* TiSi2 in Fddd, La on Si's site, rich limits set by the pure elements or spontaneous vacancies, ignoring other compounds: optB86b-vdW on r2SCAN geometries (remark: not checked against measurements; may not be converged with the cell's size) La impurity formation energy in the Ti-rich limit, referenced to bulk La 2.11 eV, La impurity formation energy in the Si-rich limit, referenced to bulk La 2.94 eV
* interstitial Ru atom in amorphous hydrogenated silicon carbonitride, a-SiCN:H, containing 21 at.% H, charge +4, Fermi level at mid-gap, mean over cells' lowest sites: r2SCAN meta-GGA (remark: not checked against measurements; the glass is a bond-switching model; the guest binds to a flaw of the glass in some cells; the glass settled further in some cells; charge or spin leaves the guest in some cells) solution energy relative to bulk Ru 8.04 eV, solution energy relative to an isolated Ru atom 1.77 eV
* added Ag atom in a-NbN, relaxed from the largest voids, mean over sites: RPBE on r2SCAN geometries (remark: not checked against measurements; a learned potential made the glass; the glass settled further at some sites) solution energy relative to bulk Ag 1.67 eV
* an extra Zn atom in amorphous Si3N4, charge 0, mean over cells' lowest sites: r2SCAN meta-GGA (remark: not checked against measurements; a learned potential made the glass; the guest binds to a flaw of the glass in some cells) solution energy relative to bulk Zn 0.69 eV, solution energy relative to an isolated Zn atom -0.79 eV
* an extra Ag atom in amorphous Ti35Al15N50, relaxed from the largest voids, mean over sites: r2SCAN meta-GGA (remark: not checked against measurements; a learned potential made the glass) solution energy relative to bulk Ag 1.87 eV
* Ir in Fm-3m, interstitial P, most stable site, P next to 6 Ir, P taken from PH3 with release of H2: PBEsol on rescaled r2SCAN geometries (remark: not checked against measurements; the small cell strains the interstitial, raising its energy) energy of solution ΔE_sol (ZPE not included) 3.43 eV, solution energy including r2SCAN zero-point energy 3.29 eV
* Si-rich a-SiN:H (13% H) containing one added Mg atom, charge +1, Fermi level at mid-gap, mean over cells' lowest sites: DD-PBE0 on r2SCAN geometries (remark: not checked against measurements; the glass is a bond-switching model; charge or spin leaves the guest in some cells; the glass settled further in some cells; the guest binds to a flaw of the glass in some cells) solution energy relative to an isolated Mg atom -0.34 eV
* an extra K atom in amorphous CaMgSi2O6, charge +1, Fermi level at mid-gap, mean over cells' lowest sites: r2SCAN+rVV10 on r2SCAN geometries (remark: not checked against measurements; a learned potential made the glass) solution energy relative to bulk K -2.03 eV, solution energy relative to an isolated K atom -2.95 eV
* molybdenum phosphide (MoP) in No. 187, ruthenium at the phosphorus position (Ru_P): r2SCAN meta-GGA (remark: not checked against measurements) solution energy of Ru relative to bulk Ru and bulk P 4.60 eV
* added Ta atom in a-Ta50Si20N30, relaxed from the largest voids, mean over sites: r2SCAN meta-GGA (remark: not checked against measurements; a learned potential made the glass) solution energy relative to bulk Ta 0.04 eV
* a-SiO2 after densification, one CH4 molecule, at one cell's lowest site, centred 2.68 Å from the nearest atom of the undisturbed glass, closest contact H to O 2.35 Å: PBE0-D3(BJ) on r2SCAN+rVV10 geometries (remark: not checked against measurements; the glass is a bond-switching model) E(host + dissolved gas) − E(host) − E(free gas) 0.07 eV
* zirconium nitride (ZrN) in No. 225, nickel at the nitrogen position (Ni_N): r2SCAN meta-GGA (remark: not checked against measurements) heat of solution of nickel (references: bulk Ni, N2) 4.84 eV